With mBJ, we obtain for rhombohedral Mn2O6TiZr in #146 (remark: not the ground state) a calculated energy band gap of 1.3 eV.
With rSCAN, we obtain for L10 NiZn in #123 a calculated energy band gap of 0.0 eV.